MnPdP [P-62m], neutral Mn vacancy, 27-atom cell, from the pure elements | DFT-PBEsol | defect formation energy 0.81 eV
Mg3CdTa4Cu16 [P-43m] | DFT-r2SCAN | volume 13.6 Å³ per atom
MgAgSn(110) surface [F-43m], film 13.7 angstroms in thickness | r2SCAN+SOC | work function 4.28 eV
V2MoIr [Fm-3m], Zr on the vanadium site (Zr_{V}), site fraction 1/16 | DFT-r2SCAN | density of states within about 0.4 eV of the Fermi level 1.032 states/eV per atom